DFT results

| crystal | space group | system | method | remark | result |
|---|---|---|---|---|---|
| beta-Ga2O3 | - | point defect Zn_Ga, tetrahedral Ga site, charge -1, no free-carrier scattering, 1e20 defects/cm³ | r2SCAN + T-matrix and Boltzmann transport | this method missed its lab check on dopants that give free carriers | mean phonon-defect scattering rate from the mass change alone (1.5 THz) 0.0017 ns⁻¹; mean phonon-defect scattering rate from the mass change alone (2 THz) 0.0065 ns⁻¹; mean phonon-defect scattering rate from the mass change alone (3 THz) 0.043 ns⁻¹; mean phonon-defect scattering rate from the mass change alone (4 THz) 0.31 ns⁻¹; mean phonon-defect scattering rate from the mass change alone (6 THz) 0.47 ns⁻¹ |
| 4H-SiC | P63mc | Be on Si's site, 4H polytype, hexagonal (h) Si site, charge -2, no free-carrier scattering, 1e20 defects/cm³ | r2SCAN + T-matrix and Boltzmann transport | this method missed its lab check on dopants that give free carriers; the change in the bonds probably reaches beyond the atoms calculated | mean phonon-defect scattering rate from the mass change alone (2 THz) 0.032 ns⁻¹; mean phonon-defect scattering rate from the mass change alone (3 THz) 0.16 ns⁻¹; mean phonon-defect scattering rate from the mass change alone (4 THz) 0.49 ns⁻¹; mean phonon-defect scattering rate from the mass change alone (6 THz) 2.5 ns⁻¹; mean phonon-defect scattering rate from the mass change alone (8 THz) 9.0 ns⁻¹; mean phonon-defect scattering rate from the mass change alone (12 THz) 63 ns⁻¹ |